Computed values

When Ti replacing Ni at the Σ7 (321) symmetric tilt boundary about [-111] in CsCl-type NiAl (1 solute atom per 0.92 nm²) is calculated with RPBE (remark: not checked against measurements), the min E_seg vs. substitutional solute in bulk NiAl (E_seg < 0: segregation favored) is -1.01 eV.

When P-for-Al substitution at the NiAl(110)‖bilayer-graphene coincidence interface (a single solute atom per 1.04 nm², 9:20 in-plane cell ratio, misoriented by 30°, graphene strained 0.8%/-1.2%) is calculated with r²SCAN+rVV10 (remark: not checked against measurements; an idealized interface, with no sites tried inside the graphene), the min E_seg vs. substitutional solute in bulk NiAl (E_seg < 0: segregation favored) is -1.13 eV.

When the Mo_Ni substitutional defect at the NiAl(110)/Ru(0001) coincidence-lattice interface (one solute atom per 0.93 nm², with Ru strained -0.2% and -2.2% to fit a 8:15 surface-cell match at 30° rotation) is calculated with PBEsol (remark: not checked against measurements; an idealized interface, with no sites tried inside the Ru), the min E_seg vs. substitutional solute in bulk NiAl (E_seg < 0: segregation favored) is -0.69 eV.

We ran PBEsol on Cu-for-Ni substitution at the CSL interface of NiAl(110) and WC-type TaN(0001) (Ta-terminated) (solute coverage 1 atom per 1.51 nm², 13:20 coincidence cell, 16.1° rotation, TaN strained 1.5% and -0.6%) (remark: not checked against measurements; an idealized interface, with no sites tried inside the TaN) and found that its min E_seg vs. substitutional solute in bulk NiAl (E_seg < 0: segregation favored) is -0.20 eV.